Calculated properties

ordered Ge1.5Si1.5C in No. 25, under an applied pressure of 3 GPa / hybrid DFT (HSE06) / wavenumber of the lowest-lying optical phonon at the Brillouin zone centre (negative if imaginary): 90.07 1/cm
GaLiSeS in No. 24, biaxially strained by +1.5% in the (001) plane, cell otherwise fixed / hybrid DFT (HSE06) / wavenumber of the lowest-lying optical phonon at the Brillouin zone centre (negative if imaginary): 92.33 1/cm
TiHf4Sc in No. 38, (100)-plane biaxial strain: +1.2% / PET-OMat-S (machine-learned potential) / wavenumber of the lowest-lying optical phonon at the Brillouin zone centre (negative if imaginary): 86.09 1/cm
ScZrRhCu in F-43m, at 3 GPa / DFT-PBEsol / wavenumber of the lowest-lying optical phonon at the Brillouin zone centre (negative if imaginary): 96.09 1/cm
L12 Cu3Pd in No. 221 / EAM (force field) / wavenumber of the lowest-lying optical phonon at the Brillouin zone centre (negative if imaginary): 140.0 1/cm
Ti3RePd2 in P4/mmm, on the lattice of Ti3ReNi2 / hybrid DFT (HSE06) / wavenumber of the lowest-lying optical phonon at the Brillouin zone centre (negative if imaginary): 109.0 1/cm
Zn4OTe3 in No. 215, (001)-plane biaxial strain: -1.5% / DFT-PBEsol / wavenumber of the lowest-lying optical phonon at the Brillouin zone centre (negative if imaginary): 56.77 1/cm
Ga2In3AsSb4 in No. 160 / DFT (LDA) / wavenumber of the lowest-lying optical phonon at the Brillouin zone centre (negative if imaginary): 26.76 1/cm
Ti2Si3C5 in P3m1 / DFT (r2SCAN) / wavenumber of the lowest-lying optical phonon at the Brillouin zone centre (negative if imaginary): 80.83 1/cm
Ti3Pt4 in I4/mmm, -0.8% uniaxial strain along [100] / MEAM (force field) / wavenumber of the lowest-lying optical phonon at the Brillouin zone centre (negative if imaginary): 83.23 1/cm
SrAsH in No. 11 / DFT-PBEsol / wavenumber of the lowest-lying optical phonon at the Brillouin zone centre (negative if imaginary): 60.10 1/cm
Ca2Ba2SiGeO8 in No. 6 / hybrid DFT (HSE06) / wavenumber of the lowest-lying optical phonon at the Brillouin zone centre (negative if imaginary): 16.24 1/cm
SnIn2MgN4 in No. 121 / HSE12s / wavenumber of the lowest-lying optical phonon at the Brillouin zone centre (negative if imaginary): 145.7 1/cm
NbHf3C4 in No. 65 / hybrid DFT (HSE06) / wavenumber of the lowest-lying optical phonon at the Brillouin zone centre (negative if imaginary): 134.7 1/cm
RhW in No. 129 / DFT (LDA) / wavenumber of the lowest-lying optical phonon at the Brillouin zone centre (negative if imaginary): 89.84 1/cm
SnTaBa2O6 in No. 123 / hybrid DFT (HSE06) / wavenumber of the lowest-lying optical phonon at the Brillouin zone centre (negative if imaginary): 71.50 1/cm